Computed values

Mo4ReS8Se2 [Cm] by r2SCAN+D3(BJ) => mean spacing of the layers 6.197 Å
monoclinic Ir1 Ni1 Se4 [C2/m] by r2SCAN+D3(BJ) => mean spacing of the layers 5.012 Å
monoclinic Br4 K1 O1 Os1 [C2/m] by r2SCAN+D3(BJ) => mean spacing of the layers 6.293 Å
monoclinic Ga1 In3 S2 Se2 [Pm] by r2SCAN+D3(BJ) => mean spacing of the layers 8.231 Å
monoclinic F1 In1 Se1 [C2/m] by HSE06+D3 => mean spacing of the layers 5.790 Å
monoclinic Mo1 Nb1 S4 [Cm] by r2SCAN+D3(BJ) => mean spacing of the layers 5.996 Å
monoclinic Cl2 Hg1 O2 Pb2 [C2/m] by r2SCAN+rVV10 => mean spacing of the layers 6.558 Å
HPbOI [C2/m] by r2SCAN+rVV10 => mean spacing of the layers 6.766 Å
monoclinic As1 P3 [Cm] by r2SCAN+D3(BJ) => mean spacing of the layers 4.579 Å
Pd3NiSe8 [C2/m] by r2SCAN+D3(BJ) => mean spacing of the layers 4.897 Å
monoclinic Cl2 O2 W1 [Cc] by r2SCAN+rVV10 => mean spacing of the layers 6.994 Å
monoclinic Hf1 S2 Se2 Ti1 [C2/m] by HSE06+D3 => mean spacing of the layers 6.093 Å
β-As$_2$Te$_3$, ultrathin sheet, 2 layers by HSE06+D3 (remark: doubtful: two programs disagree under rVV10) => mean spacing of the layers 9.839 Å
monoclinic Mo3 S4 Se6 W2 [Cm] by r2SCAN+D3(BJ) => mean spacing of the layers 6.411 Å
Sn3Se3S [P21/m] by r2SCAN+rVV10 => mean spacing of the layers 8.747 Å
Hf3S2SeTe3 [Cm] by r2SCAN+D3(BJ) => mean spacing of the layers 6.560 Å
monoclinic Hf3 S3 Se2 Te1 [Cm] by HSE06+D3 => mean spacing of the layers 6.371 Å
monoclinic B1 Bi1 Ca1 S4 [C2/m] by HSE06+D3 => mean spacing of the layers 8.226 Å
monoclinic Ga3 S2 Se1 [Cm] by r2SCAN+D3(BJ) => mean spacing of the layers 7.854 Å
CoAlCl6 [C2] by r2SCAN+rVV10 => mean spacing of the layers 5.729 Å
Cr3CoTe8 [C2/m] by r2SCAN+rVV10 => mean spacing of the layers 6.006 Å
monoclinic Bi2 S4 Sb4 Te5 [Cm] by r2SCAN+D3(BJ) => mean spacing of the layers 10.03 Å
monoclinic As1 Se2 [C2/m] by HSE06+D3 => mean spacing of the layers 5.401 Å
ZrTi2Se6 [C2/m] by r2SCAN+D3(BJ) => mean spacing of the layers 6.266 Å
monoclinic S1 Te3 Ti2 [Pm] by r2SCAN+D3(BJ) => mean spacing of the layers 6.549 Å
monoclinic Br6 Ca2 Mn1 [C2/m] by r2SCAN+rVV10 => mean spacing of the layers 6.294 Å
monoclinic Ca1 O4 Sb2 [C2/m] by r2SCAN+D3(BJ) => mean spacing of the layers 9.430 Å
monoclinic Fe2 Nb1 Te3 [P2$_1$/m] by rVV10 => mean spacing of the layers 7.139 Å
ZrTeSe4 [P2/m] by HSE06+D3 => mean spacing of the layers 6.261 Å
monoclinic Ga1 In2 Se2 Te1 [Cm] by HSE06+D3 => mean spacing of the layers 8.704 Å
monoclinic Te4 Ti1 Zr1 [C2/m] by r2SCAN+D3(BJ) => mean spacing of the layers 6.643 Å
monoclinic Hf2 Se8 Ti1 Zr1 [P2] by r2SCAN+D3(BJ) => mean spacing of the layers 6.144 Å